First-principles data

## N12 Nb8 V3 in P-31m
DFT-r2SCAN results
B_0: 291 GPa